{"formula": "wurtzite AlN with Ca on 16.7% of the cation sites and Si on 16.7% of the cation sites", "case": "(0001) film at -1% biaxial strain, one quasi-random Al32Ca8Si8N48 cell", "xc": "r²SCAN+rVV10", "ECN of Al": 3.8, "average bond length of Al [Å]": 1.885, "ECN of Ca": 4.0, "average bond length of Ca [Å]": 2.244, "ECN of Si": 3.8, "average bond length of Si [Å]": 1.766}
{"formula": "an isolated pair of neutral Li and Pb atoms", "case": "lowest electronic state found, relative to the separate atoms", "xc": "scalar-relativistic ωB97M-V", "remark": "not checked against measurements", "interaction energy at a separation of 0.4 Å [eV]": 796.9, "interaction energy at a separation of 0.45 Å [eV]": 577.8, "interaction energy at a separation of 0.5 Å [eV]": 429.6, "interaction energy at a separation of 0.6 Å [eV]": 253.2}
{"formula": "F_i in a-Ga-Zn-O (Ga:Zn = 2:1)", "case": "at a site where it rests at charge -1 as a fluoride ion, with F bonded to Zn at 1.97 Å, Zn at 2.01 Å, Fermi level at the conduction band minimum, against ½F2", "xc": "r2SCAN meta-GGA", "remark": "a learned potential made the glass; not checked against measurements; one site in one model", "E_f (q = -1) [eV]": -3.75}
{"formula": "α-cristobalite SiO2(101) with 4.9 single silanols per nm²", "case": "reaction O-MoCl4* + HCOOH → O-MoCl3(O2CH)* + HCl (co-reactant's ligand exchange; following O-H* + MoCl5 → O-MoCl4* + HCl; the grafted Mo is bonded to one O of the surface), 1.63 nm² cell", "xc": "HSE06-D3(BJ)//r²SCAN+rVV10 with a CCSD(T) cluster correction", "remark": "r2SCAN+rVV10 missed its lab check on barriers; a lower path may exist", "forward reaction barrier from the adsorbed state [eV]": 0.88, "transition state energy with respect to the isolated reactants [eV]": 0.00, "ΔE‡_rev (adsorbed products) [eV]": 0.17}
{"formula": "amorphous Ga-Zn oxide (Ga:Zn = 1:2)", "case": "Ga atom (bonded to 4 O; 3.45 Å from the defect) at interstitial H (charge -1; as H on metal; nearest metals Ga at 1.6 Å, Zn at 1.8 Å, Zn at 2.8 Å, Ga at 2.9 Å and Ga at 2.9 Å)", "xc": "HSE06 on r²SCAN geometries", "remark": "such values missed their lab check; a learned potential made the glass; usually not the lowest form at this charge; the sign means little, as η is near 1", "⁷¹Ga quadrupole coupling C_Q (eQV_zz/h) [MHz]": 7.1}
{"formula": "wurtzite GaN with Ca on 16.7% of the cation sites and Si on 16.7% of the cation sites", "case": "stress-free, one quasi-random Ga32Ca8Si8N48 cell, uniform polarization reversal through the layered hexagonal structure", "xc": "r²SCAN+rVV10", "volume per cation at the transition state [Å^3]": 23.17, "c/a ratio in the transition-state geometry": 1.375, "calculated E_gap (at the transition state) [eV]": 1.38}
{"formula": "a-In–Ga–Zn–O with cation ratio In:Ga:Zn = 3:1:2", "case": "Zn atom (neighbours O at 1.94, 1.97 and 2.00 Å; H at 1.63 Å; nearest metal Zn at 2.83 Å; 1.63 Å from the defect) at interstitial H (charge -1; as H on metal; nearest metals Zn at 1.6 Å, In at 2.1 Å, Zn at 2.6 Å, Zn at 2.7 Å and Zn at 3.1 Å)", "xc": "LAK on r²SCAN geometries", "remark": "such values missed their lab check; a learned potential made the glass; usually not the lowest form at this charge", "C_Q (e²qQ/h) of ⁶⁷Zn [MHz]": -13.1, "η_Q": 0.49}
{"formula": "a-Si₃N₄ slab terminated by NH₂ (4.3 nm⁻²) and NH (4.3 nm⁻²)", "case": "methoxo(methyl)bis(methylcyclopentadienyl)hafnium adsorbed on a full inhibitor layer of acetic acid (bound by AcOH + NH2* → C2H3O2* + NH3; 4.3 per nm²), less one molecule per cell,, 1.16 nm² cell, gas at 10 Pa", "xc": "transition-state theory on rev-vdW-DF2//r²SCAN+rVV10", "remark": "not checked against measurements; one patch of a glass that a learned potential made; the slab has a lower form; with estimated vibrations", "log10 of the equilibrium fractional coverage of the molecular (non-dissociated) precursor state at 250 °C, ignoring its reactions": -6.6}
{"formula": "gas-phase reaction SnMe3(NCO) → SnMe3 + NCO", "xc": "a collision-limit estimate on r²SCAN-D4//PBE0-D3(BJ)", "remark": "not checked against measurements", "log10 of the upper-bound first-order rate constant (s⁻¹) in the high-pressure limit at 200 °C": -25.3, "log10 of the upper-bound first-order rate constant (s⁻¹) in the high-pressure limit at 300 °C": -17.7, "log10 of the upper-bound first-order rate constant (s⁻¹) in the high-pressure limit at 400 °C": -12.4}
{"formula": "platinum", "sg": "Fm3̄m", "case": "isolated [100] nanowire with a diameter of 0.44 nm, made, 4 atoms per repeat, 300 K, current along the wire", "xc": "r²SCAN on rescaled PBEsol geometries", "remark": "not checked against measurements", "ballistic conductance [G₀]": 3.99, "G_ballistic/A [×10¹⁵ S/m²]": 1.99, "ballistic conductance per area normalized to the bulk value": 0.963, "σ/σ_bulk in the constant relaxation time approximation with τ = τ_bulk": 0.832, "majority-spin fraction of the ballistic conductance [%]": 50}
{"formula": "a-In–Ga–Zn–O with cation ratio In:Ga:Zn = 1:3:2", "case": "O atom (bonded to 3 Ga and 1 Zn at 1.85 to 2.34 Å), defect-free, quenched sample 1", "xc": "HSE06 on r²SCAN geometries", "remark": "such values missed their lab check; a learned potential made the glass", "¹⁷O quadrupole coupling constant (C_Q) [MHz]": -3.98}
{"formula": "wurtzite MgO with 2 Be for Mg in 16 formula units", "case": "lowest arrangement found, stress-free, space group Pm", "xc": "r²SCAN+rVV10", "remark": "not checked against measurements; the wurtzite cell's phonons weren't tested", "average Mg bond length [Å]": 2.019, "ECoN(Mg)": 4.8, "average Be bond length [Å]": 1.710, "ECoN(Be)": 3.7}
{"formula": "PCl₃ adsorbate on a hydroxylated monoclinic ZrO₂(1̄11) surface with a bridging OH coverage of 4.5 per nm²", "case": "coverage 0.75 per nm², intact", "xc": "r²SCAN+rVV10", "remark": "at best metastable, as a reacted form is lower in r2SCAN+rVV10", "Q_Bader(adsorbate), net [e]": -0.01, "shift in the local vacuum level above the surface upon adsorption [eV]": -0.05}
{"formula": "SiH2I2 adsorbed on Si-terminated NiSi2(111)", "xc": "optB88-vdW//rev-vdW-DF2", "remark": "the same calculation in rev-vdW-DF2 missed its lab check", "adsorption energy, with more negative values meaning stronger binding [eV]": -0.65, "formation energy (gas-phase references: HI, SiH₄, H₂) [eV]": -2.01}
{"formula": "monoclinic hafnia", "sg": "P2₁/c", "case": "C_O-C_O complex, charge -1, spin 1/2, on the O site with 4 Hf at a mean 2.20 Å and the O site with 3 Hf at a mean 2.08 Å, about C1 symmetry, nucleus: Hf with 6 O at 2.07 to 2.27 Å and 1 C at 2.35 Å, 3.7 Å from the atom with the most spin", "xc": "HSE06 hybrid DFT", "N↑ − N↓ in the atom's Voronoi cell [electrons]": 0.051, "integrated s spin density inside the atomic PAW sphere [electrons]": 0.001, "atomic p spin population ρ_p (PAW sphere) [electrons]": 0.002, "integrated d spin density inside the atomic PAW sphere [electrons]": 0.041}
{"formula": "(2×1) Si(100) with H on every dimer atom, one each", "case": "etch step (*Ge)(*Si)(*SiH)SiF + HF(g) → (*Ge)(*Si)SiF2 + *SiH2 (HF breaking the Si-Si dimer bond; Ge in place of one of the site's Si neighbours), 1.18 nm² cell", "xc": "r²SCAN+rVV10", "zero-point vibrational energy correction to the barrier from the adsorbed state [eV]": -0.10, "ΔZPE of the transition state relative to the separated reactants [eV]": -0.03, "ZPE contribution to the adsorption energy of the unreacted adsorbed state [eV]": 0.07, "ΔE_ZPE for the reaction, from isolated reactants to product [eV]": 0.03}